orthorhombic RbBa2OsO5 (Immm, #71) | r²SCAN | distance to the next valence band of its spin: 0.00 eV
tetragonal YCoC (P42/mmc, #131) | r²SCAN | net magnetic moment: 0.00 μB/atom